First-principles data

r2SCAN meta-GGA run on NiAs-type ScTe [P63/mmc], (10-11) slab finished: surface formation energy = 0.79 J m-2
an optimally tuned hybrid (PBE-based, with a spin-orbit correction) run on MgTa2O6 [P42/mnm] finished: calculated direct–fundamental bandgap difference (optimally tuned hybrid functional) = 0.05 eV
r2SCAN meta-GGA run on La2Cu5Ga3 intermetallic [Pm], (112) slab finished: surface formation energy = 1.19 J m-2
r2SCAN meta-GGA run on Ti3SnO8 [P-421m] finished: net spin moment = 0.00 μ_B/atom
r2SCAN+rVV10 run on SrPd4Bi12 intermetallic [Im-3], (100) slab finished: surface formation energy = 0.65 J m-2
r2SCAN meta-GGA run on Sr2Pt3 intermetallic [R-3m] finished: mass density = 10.85 g/cm^3, energy above the convex hull of competing phases = 166 meV/atom, cohesive energy (E_coh) = 4.90 eV atom⁻¹, density of states at the Fermi energy = 0.44 per eV per atom
r2SCAN+U run on CaCo15C16O48 [R-3] finished: calculated energy band gap = 3.24 eV
r2SCAN meta-GGA run on TiBe12 [I4/mmm], (210) surface finished: surface formation energy = 2.64 J m-2